DFT results

## formation of [SnCl$_3$]⁻ from [SnCl$_2$(H$_2$O)$_2$] and Cl⁻ in aqueous solution with release of 2 H$_2$O
LC-ωPBE-D3(BJ)/SMD//B3LYP-D4 with no outer waters results
remark: the same calculation in ωB97M-V/SMD missed its lab check; the method's mean absolute error on like measurements is 8.8 log units
log stability constant (log₁₀ K) at 25 °C: 10.2

## reaction of [Co(H$_2$O)$_6$]²⁺ with C$_3$H$_{10}$N$_2$ in water to give [Co(C$_3$H$_{10}$N$_2$)(H$_2$O)$_4$]²⁺ and 2 H$_2$O, ligand, in any protonation state: 1,3-diaminopropane
PBE0-D3(BJ)/SMD//B3LYP-D4 with no outer waters results
remark: the same calculation in ωB97M-V/SMD missed its lab check; the method's mean absolute error on like measurements is 8.8 log units
log stability constant (log₁₀ K) at 25 °C: 12.3

## [Ru(H$_2$O)$_6$]3+ + C$_5$HF$_6$O$_2$- = [Ru(C$_5$HF$_6$O$_2$)(H$_2$O)$_4$]2+ + 2 H$_2$O (aqueous), ligand, in any protonation state: hexafluoroacetylacetonate
ωB97M-V/SMD//B3LYP-D4 with 12 explicit outer waters results
remark: this method missed its lab check; the method's mean absolute error on like measurements is 1.8 log units
log stability constant (log₁₀ K) at 25 °C: 6.5
standard free energy of reaction (ΔG°_r, 25 °C): -37.3 kJ/mol

## conversion of aqueous [Cu(H$_2$O)$_6$]²⁺ to [Cu(H$_3$SiO$_4$)(H$_2$O)$_5$]⁺ by uptake of H$_3$SiO$_4$⁻ and loss of H$_2$O, ligand, in any protonation state: silicate
PBE0-D3(BJ)/SMD//B3LYP-D4 with no outer waters results
remark: the same calculation in ωB97M-V/SMD missed its lab check; the method's mean absolute error on like measurements is 8.8 log units
log stability constant (log₁₀ K) at 25 °C: 13.0

## complexation equilibrium [Cd(H$_2$O)$_7$]²⁺ + C$_2$O$_4$²⁻ ⇌ [Cd(C$_2$O$_4$)(H$_2$O)$_4$] + 3 H$_2$O in water, ligand, in any protonation state: oxalate
DLPNO-CCSD(T)/CBS//B3LYP-D4 plus ωB97M-V/SMD solvation with no outer waters results
remark: the same calculation in ωB97M-V/SMD missed its lab check; the method's mean absolute error on like measurements is 9.5 log units
log stability constant (log₁₀ K) at 25 °C: 14.9

## complex formation in water (HPO$_4$²⁻ + [La(H$_2$O)$_9$]³⁺ ⇌ [La(HPO$_4$)(H$_2$O)$_8$]⁺ + H$_2$O), ligand, in any protonation state: phosphate
r2SCAN-D4/SMD//B3LYP-D4 with no outer waters results
remark: the same calculation in ωB97M-V/SMD missed its lab check; the method's mean absolute error on like measurements is 8.8 log units
log stability constant (log₁₀ K) at 25 °C: 12.7

## aqueous-phase complex formation equilibrium [In(H$_2$O)$_6$]³⁺ + C$_7$H$_5$N$_2$⁻ ⇄ [In(C$_7$H$_6$N$_2$)(OH)(H$_2$O)$_4$]²⁺ + H$_2$O, ligand, in any protonation state: benzimidazole
r2SCAN-D4/SMD//B3LYP-D4 with 12 explicit outer waters results
remark: the same calculation in ωB97M-V/SMD missed its lab check; the method's mean absolute error on like measurements is 1.9 log units
log stability constant (log₁₀ K) at 25 °C: 13.5

## aqueous complex formation ([Zn(H$_2$O)$_6$]^2+ + C$_2$H$_3$O$_3$^- = [Zn(C$_2$H$_3$O$_3$)(H$_2$O)$_4$]^+ + 2 H$_2$O), ligand, in any protonation state: glycolate
ωB97M-V/C-PCM//B3LYP-D4 with no outer waters results
remark: the same calculation in ωB97M-V/SMD missed its lab check
log stability constant (log₁₀ K) at 25 °C: 7.7

## the aqueous equilibrium [Hg(NH3)(H2O)5]²⁺ + NH3 ⇌ [Hg(NH3)2(H2O)3]²⁺ + 2 H2O
ωB97M-V/C-PCM//B3LYP-D4 with no outer waters results
remark: the same calculation in ωB97M-V/SMD missed its lab check
log stability constant (log₁₀ K) at 25 °C: 11.0

## the aqueous equilibrium [VCl5(H2O)] + Cl⁻ ⇌ [VCl6]⁻ + H2O
PBE0-D3(BJ)/SMD//B3LYP-D4 with 12 explicit outer waters results
remark: the same calculation in ωB97M-V/SMD missed its lab check; the method's mean absolute error on like measurements is 2.2 log units; a species often fell apart among outer waters
log stability constant (log₁₀ K) at 25 °C: -3.5

## complex formation step C$_6$H$_{15}$NO$_3$ + [Al(H$_2$O)$_6$]³⁺ ⇌ [Al(C$_6$H$_{16}$NO$_3$)(OH)(H$_2$O)$_4$]³⁺ + H$_2$O in aqueous medium, ligand, in any protonation state: triethanolamine
r2SCAN-D4/SMD//B3LYP-D4 with 12 explicit outer waters results
remark: the same calculation in ωB97M-V/SMD missed its lab check; the method's mean absolute error on like measurements is 1.9 log units
log stability constant (log₁₀ K) at 25 °C: 4.5

## ligand exchange [In(H$_2$O)$_6$]³⁺ + F⁻ → [InF(H$_2$O)$_5$]²⁺ + H$_2$O in water
ωB97M-V/C-PCM//B3LYP-D4 with no outer waters results
remark: the same calculation in ωB97M-V/SMD missed its lab check
log stability constant (log₁₀ K) at 25 °C: 26.7

## complex formation in water (HPO$_4$²⁻ + [Cr(H$_2$O)$_6$]³⁺ ⇌ [Cr(HPO$_4$)(H$_2$O)$_5$]⁺ + H$_2$O), ligand, in any protonation state: phosphate
PBE0-D3(BJ)/SMD//B3LYP-D4 with 12 explicit outer waters results
remark: the same calculation in ωB97M-V/SMD missed its lab check; the method's mean absolute error on like measurements is 2.2 log units
log stability constant (log₁₀ K) at 25 °C: 10.6

## reaction of [Cd(H$_2$O)$_7$]²⁺ with C$_2$H$_3$N$_3$ in water to give [Cd(C$_2$H$_3$N$_3$)(H$_2$O)$_5$]²⁺ and 2 H$_2$O, ligand, in any protonation state: 1,2,4-triazole
DLPNO-CCSD(T)/CBS//B3LYP-D4 plus ωB97M-V/SMD solvation with no outer waters results
remark: the same calculation in ωB97M-V/SMD missed its lab check; the method's mean absolute error on like measurements is 9.5 log units
log stability constant (log₁₀ K) at 25 °C: 3.0

## conversion of aqueous [Co(H$_2$O)$_6$]²⁺ to [Co(C$_6$H$_4$N$_3$)(H$_2$O)$_5$]⁺ by uptake of C$_6$H$_4$N$_3$⁻ and loss of H$_2$O, ligand, in any protonation state: benzotriazole
LC-ωPBE-D3(BJ)/SMD//B3LYP-D4 with no outer waters results
remark: the same calculation in ωB97M-V/SMD missed its lab check; the method's mean absolute error on like measurements is 8.8 log units
log stability constant (log₁₀ K) at 25 °C: 8.5

## the aqueous equilibrium [Bi(NH3)(H2O)7]³⁺ + NH3 ⇌ [Bi(NH3)2(H2O)6]³⁺ + H2O
ωB97M-V/SMD//B3LYP-D4 with 12 explicit outer waters plus a DLPNO-CCSD(T) correction found without them results
remark: the same calculation in ωB97M-V/SMD missed its lab check; the method's mean absolute error on like measurements is 2.3 log units
log stability constant (log₁₀ K) at 25 °C: 2.7

## the aqueous equilibrium [Mg(H2O)6]²⁺ + C6H4O2²⁻ ⇌ [Mg(C6H4O2)(H2O)4] + 2 H2O, ligand, in any protonation state: catecholate
LC-ωPBE-D3(BJ)/SMD//B3LYP-D4 with no outer waters results
remark: the same calculation in ωB97M-V/SMD missed its lab check; the method's mean absolute error on like measurements is 8.8 log units
log stability constant (log₁₀ K) at 25 °C: 20.7

## complex formation step NH$_2$OH + [In(NH$_2$OH)(H$_2$O)$_5$]³⁺ ⇌ [In(NH$_2$OH)$_2$(H$_2$O)$_4$]³⁺ + H$_2$O in aqueous medium, ligand, in any protonation state: hydroxylamine
r2SCAN-D4/SMD//B3LYP-D4 with no outer waters results
remark: the same calculation in ωB97M-V/SMD missed its lab check; the method's mean absolute error on like measurements is 8.8 log units
log stability constant (log₁₀ K) at 25 °C: 4.9

## reaction of [Cd(H$_2$O)$_7$]²⁺ with NH$_2$OH in water to give [Cd(NH$_2$OH)(H$_2$O)$_5$]²⁺ and 2 H$_2$O, ligand, in any protonation state: hydroxylamine
r2SCAN-D4/SMD//B3LYP-D4 with 12 explicit outer waters results
remark: the same calculation in ωB97M-V/SMD missed its lab check; the method's mean absolute error on like measurements is 1.9 log units
log stability constant (log₁₀ K) at 25 °C: 3.1

## ligand exchange [Y(H$_2$O)$_8$]³⁺ + F⁻ → [YF(H$_2$O)$_7$]²⁺ + H$_2$O in water
r2SCAN-D4/SMD//B3LYP-D4 with no outer waters results
remark: the same calculation in ωB97M-V/SMD missed its lab check; the method's mean absolute error on like measurements is 8.8 log units
log stability constant (log₁₀ K) at 25 °C: 19.7

## the aqueous equilibrium [In(H2O)6]³⁺ + C4H4O5²⁻ ⇌ [In(C4H4O5)(H2O)3]⁺ + 3 H2O, ligand, in any protonation state: L-malate
PBE0-D3(BJ)/SMD//B3LYP-D4 with 12 explicit outer waters results
remark: the same calculation in ωB97M-V/SMD missed its lab check; the method's mean absolute error on like measurements is 2.2 log units
log stability constant (log₁₀ K) at 25 °C: 10.2

## the aqueous equilibrium [Ni(H2O)6]²⁺ + C5H7NO4²⁻ ⇌ [Ni(C5H7NO4)(H2O)3] + 3 H2O, ligand, in any protonation state: L-glutamate
r2SCAN-D4/SMD//B3LYP-D4 with 12 explicit outer waters results
remark: the same calculation in ωB97M-V/SMD missed its lab check; the method's mean absolute error on like measurements is 1.9 log units
log stability constant (log₁₀ K) at 25 °C: 10.3

## aqueous equilibrium [Cu(H2O)4]⁺ + S2O3²⁻ ⇌ [Cu(S2O3)(H2O)3]⁻ + H2O, ligand, in any protonation state: thiosulfate
ωB97M-V/C-PCM//B3LYP-D4 with no outer waters results
remark: the same calculation in ωB97M-V/SMD missed its lab check
log stability constant (log₁₀ K) at 25 °C: 14.7

## reaction [Ru(H$_2$O)$_6$]²⁺ + NH$_2$OH ⇌ [Ru(NH$_2$OH)(H$_2$O)$_5$]²⁺ + H$_2$O in aqueous solution, ligand, in any protonation state: hydroxylamine
PBE0-D3(BJ)/SMD//B3LYP-D4 with no outer waters results
remark: the same calculation in ωB97M-V/SMD missed its lab check; the method's mean absolute error on like measurements is 8.8 log units
log stability constant (log₁₀ K) at 25 °C: 11.1